Simulation summary

Pb₂HfSnO₆ (I4mm) by HSE06@PBE -> calculated lowest direct bandgap 3.799 eV
Sn₃GeO₄ (C2/m) by HSE06@PBE -> calculated lowest direct bandgap 2.736 eV